Simulation summary

We ran HSE06 on CuPt-ordered Ga2PAs and found that its calculated VBM–CBM gap is 1.89 eV. When GaP0.5As0.5 (alloy, F-43m) is measured, the band gap is 2.05 eV.
When K4CdAs2 in #166 is calculated with M06-2X, the calculated VBM–CBM gap is 2.78 eV.
We ran HSE06 on akimotoite (magnesium metasilicate) in #148 and found that its calculated VBM–CBM gap is 8.01 eV. In the lab, MgSiO3 (enstatite, Pbca) shows a band gap of 8.8 eV (300 K, normal-incidence specular reflectance).
We ran HSE06 on PbSnSSe in P2/m (-0.8% biaxial strain in the (010) plane) and found that its calculated VBM–CBM gap is 0.00 eV.